First-principles data

PET-OMat-S (machine-learned potential) predicts that monoclinic Ti$_{2}$GeSi$_{3}$ (P2/c) (-2% equibiaxial strain in (001)) has a volume of 14 Å³/atom.
PBE+D3(BJ) predicts that NiPS3 (C2/m) (+2% biaxial strain in the (001) plane) has a volume of 18 Å³/atom.
GGA-PBEsol predicts that rhombohedral Mg$_{5}$Hg$_{2}$O$_{7}$ (R$\bar{3}$m) has a volume of 11 Å³/atom.
MACE-MPA-0 (machine-learned potential) gives orthorhombic Mn$_{2}$FePtNi$_{4}$ (Pmm2) (-3% equibiaxial strain in (010)) a volume of 12 Å³/atom.